Formula	Space group	Method	Shear modulus [GPa]	Young's modulus [GPa]
SrCaTa<sub>2</sub>O<sub>6</sub>	Pmc2<sub>1</sub>	r2SCAN meta-GGA	76	199
GeV2O4	Fd-3m	r2SCAN meta-GGA	78	207
CdSnGeSb<sub>2</sub>	Imma	r²SCAN+rVV10	18	48
double perovskite Ba<sub>2</sub>MgTeO<sub>6</sub>	-	r2SCAN meta-GGA	80	198